{"formula": "molybdenum diselenide (0001) covered by Ga2AsP (001) [zincblende (100)]", "xc": "r2SCAN+rVV10", "work of separation (WoS) [J/m²]": 0.327, "smallest cross-interface atomic separation [Å]": 2.94, "interfacial dipole [eV]": 0.247}
{"formula": "strontium disulfide (112) covered by aluminum arsenide (100)", "xc": "r2SCAN+rVV10", "work of separation (WoS) [J/m²]": 1.08, "smallest cross-interface atomic separation [Å]": 2.26, "interfacial dipole [eV]": 1.91}
{"formula": "calcium chloride (100) on beryllium oxide (11-20), coincidence cell 2", "xc": "r2SCAN+rVV10 with HSE06 band edges", "hole barrier from the film into the substrate [eV]": 0.561, "electron barrier from the substrate into the film [eV]": -1.99}
{"formula": "strontium orthovanadate (01-12) covered by silicon (110)", "xc": "r2SCAN+rVV10", "work of separation (WoS) [J/m²]": 1.40, "smallest cross-interface atomic separation [Å]": 1.75, "interfacial dipole [eV]": 2.19}